Q: What does DFT-r2SCAN give for MgCu₅Al₂ [I4₁/amd, #141]?
A: The states at the Fermi level is 0.23 per eV per atom.